ScZr2N3, (10-10) slab, around 11 Å thick, {211} surface in the parent cubic setting, substitutional C on the outermost N sites by PBEsol -> electron work function 3.91 eV
Ba2Sr7, (10-11) slab, approx. thickness: 10 Å, orientation: {811} (parent cubic basis) by HSE06 (remark: doubtful: this k-mesh is coarse for a metal) -> electron work function 2.45 eV